First-principles data

The reaction HF(g) → HF(surface, split or whole) on fluorinated anatase TiO2(101), with 5.2 terminal F and 5.2 bridging F per nm², after adsorbing 6.9 HF per nm² (1.16 nm² slab cell) was studied in r2SCAN+rVV10 (remark: not checked against measurements; a rebuilt layer, which a real surface needn't reach), where its mean reaction energy (from zero up to this coverage) equals -0.82 eV and its mean reaction energy (from 5.2 per nm² up to this coverage) equals -0.93 eV.

An O atom (bonded to 1 In and 3 Zn; 2.86 Å from the defect) at interstitial H (charge -1; as H on metal; nearest metals Zn at 1.7 Å, In at 1.9 Å, Zn at 2.2 Å, Zn at 3.3 Å and In at 3.5 Å) in amorphous In-Ga-Zn oxide (In:Ga:Zn = 5:1:6) was studied in LAK on r2SCAN geometries (remark: such values missed their lab check; a learned potential made the glass; usually not the lowest form at this charge), where its quadrupole coupling C_Q of ¹⁷O equals -1.78 MHz.

an isolated S adatom on the bare ZrN(100) surface was studied in r2SCAN+rVV10 (remark: the program warned about an electronic state), where its distance to the nearest Zr atom (at the easiest hop's saddle) equals 2.32 Å, its height above the clean surface's outermost atom (at the easiest hop's saddle) equals 2.52 Å, its Bader charge (at the easiest hop's saddle) equals -1.11 e and its magnitude of its Hirshfeld spin moment (at the easiest hop's saddle) equals 0.00 μB.

substitutional Br at a lattice site 3.4 Å below the ferromagnetic Ni(100) surface was studied in BEEF-vdW on rescaled rev-vdW-DF2 geometries (remark: the same calculation in rev-vdW-DF2 missed its lab check on pure metals), where its substitution energy (Br taken from gaseous HBr minus ½ H2, Ni returned to ferromagnetic solid Ni) equals 2.81 eV and its segregation energy (from the like site 5.2 Å deep, negative if this site is favored) equals 0.01 eV.